β-Ag₂Te in #14, Pb_Ag defect (8-fold site), Pb doping level: 6.25% / LDA / computed gap between filled and empty levels: 0.000 eV